Relaxed structures from a DFT study of one Ne atom on free-standing monolayer 1H-MoSe2 with O in place of one Se of the upper face

They can include metastable forms, forms that only their symmetry keeps from distorting, and reference structures, such as a clean host or a free molecule. Many lattices were held, and may come from another functional. Learned potentials proposed many of the starting structures, and made any amorphous part.

A sheet (27 Mo, 1 Ne, 1 O and 53 Se atoms), relaxed in r2SCAN+rVV10:
82
Lattice="14.8841 8.5933 0 -14.8841 8.5933 0 0 0 17" pbc="T T F"
Se -0.001 -0.001 5.648
Se -4.968 2.867 5.908
Se -1.664 2.854 5.866
Se 1.663 2.854 5.866
Se 4.967 2.867 5.908
Se -9.919 5.725 5.901
Se -6.616 5.73 5.926
Se -3.309 5.723 5.919
Se -0.001 5.733 5.901
Se 3.308 5.723 5.919
Se 6.614 5.73 5.926
Se 9.917 5.725 5.901
Se -11.581 8.605 5.866
Se -8.273 8.595 5.919
Se -4.962 8.592 5.933
Se -1.656 8.591 5.926
Se 1.655 8.591 5.926
Se 4.961 8.592 5.933
Se 8.272 8.596 5.919
Se 11.579 8.605 5.866
Se -0.001 11.45 5.908
Se -6.614 11.455 5.926
Se -3.304 11.458 5.919
Se 3.302 11.458 5.92
Se 6.613 11.455 5.926
Se -1.642 14.318 5.866
Se 1.64 14.318 5.866
Mo -1.552 0.895 7.455
Mo 1.55 0.894 7.455
Mo -0.001 3.793 7.527
Mo -11.599 6.695 7.527
Mo 11.598 6.695 7.527
Mo -0.001 15.395 7.455
Mo -6.614 3.817 7.581
Mo -3.299 3.794 7.559
Mo 3.297 3.794 7.559
Mo 6.613 3.817 7.581
Mo -8.281 6.686 7.576
Mo -4.959 6.676 7.586
Mo -1.651 6.671 7.576
Mo 1.65 6.671 7.576
Mo 4.958 6.677 7.586
Mo 8.28 6.686 7.576
Mo -6.623 9.548 7.586
Mo -0.001 9.549 7.581
Mo 6.621 9.548 7.586
Mo -9.949 9.551 7.559
Mo -3.304 9.553 7.586
Mo 3.303 9.553 7.586
Mo 9.948 9.551 7.559
Mo -4.953 12.42 7.576
Mo -1.638 12.432 7.56
Mo 1.637 12.432 7.56
Mo 4.952 12.42 7.576
O -0.001 -0.001 8.489
Se -1.611 2.769 9.175
Se 1.61 2.769 9.175
Se -4.944 2.853 9.229
Se 4.943 2.853 9.228
Se -9.961 5.75 9.218
Se -6.624 5.729 9.239
Se -3.296 5.698 9.232
Se -0.001 5.684 9.218
Se 3.295 5.698 9.232
Se 6.623 5.729 9.239
Se 9.96 5.75 9.218
Se -11.681 8.602 9.175
Se -8.301 8.597 9.232
Se -4.962 8.592 9.243
Se -1.651 8.585 9.239
Se 1.65 8.584 9.239
Se 4.961 8.592 9.243
Se 8.3 8.597 9.232
Se 11.68 8.602 9.175
Se -6.611 11.463 9.239
Se -3.288 11.482 9.232
Se -0.001 11.477 9.229
Se 3.287 11.482 9.232
Se 6.609 11.463 9.239
Se -1.594 14.407 9.175
Se 1.593 14.407 9.175
Ne 0.066 0.105 11.352

A sheet (27 Mo, 1 Ne, 1 O and 53 Se atoms), relaxed in r2SCAN+rVV10:
82
Lattice="14.8841 8.5933 0 -14.8841 8.5933 0 0 0 17" pbc="T T F"
Se 0 0 5.645
Se -4.967 2.869 5.903
Se -1.663 2.856 5.861
Se 1.664 2.856 5.861
Se 4.968 2.869 5.903
Se -9.918 5.727 5.896
Se -6.615 5.732 5.921
Se -3.308 5.725 5.915
Se 0 5.735 5.896
Se 3.309 5.724 5.915
Se 6.616 5.732 5.921
Se 9.918 5.727 5.896
Se -11.579 8.606 5.861
Se -8.272 8.597 5.915
Se -4.961 8.594 5.928
Se -1.655 8.593 5.921
Se 1.656 8.593 5.921
Se 4.962 8.594 5.928
Se 8.273 8.597 5.915
Se 11.58 8.606 5.861
Se -6.613 11.457 5.921
Se -3.302 11.459 5.915
Se 0 11.451 5.903
Se 3.303 11.459 5.915
Se 6.614 11.457 5.921
Se -1.641 14.319 5.861
Se 1.642 14.319 5.86
Mo -1.551 0.896 7.45
Mo 1.552 0.896 7.45
Mo 0 3.794 7.522
Mo -11.598 6.697 7.522
Mo 11.599 6.697 7.522
Mo 0 15.395 7.45
Mo -6.613 3.819 7.576
Mo -3.298 3.794 7.555
Mo 3.298 3.794 7.555
Mo 6.614 3.819 7.576
Mo -8.28 6.687 7.571
Mo -4.958 6.678 7.581
Mo -1.65 6.672 7.571
Mo 1.651 6.673 7.571
Mo 4.959 6.678 7.581
Mo 8.281 6.687 7.571
Mo -6.621 9.549 7.581
Mo 6.622 9.549 7.581
Mo -9.949 9.553 7.555
Mo -3.303 9.554 7.581
Mo 0.001 9.55 7.576
Mo 3.304 9.554 7.581
Mo 9.95 9.553 7.555
Mo -4.953 12.422 7.571
Mo -1.636 12.434 7.555
Mo 1.637 12.434 7.555
Mo 4.954 12.422 7.571
O 0 0 8.483
Se -1.609 2.77 9.17
Se 1.61 2.77 9.17
Se -4.943 2.855 9.224
Se 4.944 2.854 9.224
Se -6.623 5.731 9.234
Se -3.295 5.699 9.227
Se 0 5.686 9.213
Se 3.296 5.699 9.227
Se 6.624 5.731 9.235
Se -9.96 5.751 9.213
Se 9.961 5.751 9.213
Se -11.68 8.603 9.17
Se -8.301 8.598 9.227
Se -4.961 8.594 9.239
Se -1.65 8.586 9.234
Se 1.651 8.586 9.234
Se 4.962 8.594 9.239
Se 8.302 8.599 9.227
Se 11.681 8.603 9.17
Se -6.609 11.465 9.235
Se -3.287 11.483 9.227
Se 0 11.479 9.224
Se 3.288 11.484 9.227
Se 6.61 11.465 9.234
Se -1.593 14.408 9.17
Se 1.594 14.408 9.17
Ne -14.819 8.614 11.355
